BaAu2SnTe4 (I222)
functional: MACE-MPA-0 (machine-learned potential)
remark: without LO-TO splitting
ω_max(Γ): 173 cm^-1